Computed values

tetragonal AgNaF₄ (I4/mcm); HSE06; static dielectric constant κ: 6
hexagonal BiNi₂Te (P6̄m2); PBEsol; ρ(300 K): 17 μΩ-cm